crystal  case  theory  remark  length of the breaking Al-Cl bond in the transition state [Å]  magnitude of the imaginary frequency at the transition state in the rigid-slab approximation [1/cm]  net adsorbate charge at the transition state from Bader analysis [e]  zero-point energy correction to the forward activation energy [eV]
dissociation of adsorbed Al(CH₃)₂Cl into adsorbed Al(CH₃)₂ and Cl on the Br-covered, Al-terminated Al₃Ta(110) surface (7.2 Br nm⁻²)  1.4 nm² surface supercell  rev-vdW-DF2  the layer has a lower arrangement that the search missed; the surface itself rearranges; counts from the reactant's rearranged layer; may include a further rebuilding of the surface  3.73  50  0.01  -0.01
reaction Al(acac)Cl2* → Al(acac)Cl* + Cl* on Al-terminated Ni2Al3(10-11)  acac: acetylacetonate  rev-vdW-DF2  -  3.22  45  -2.54  -0.01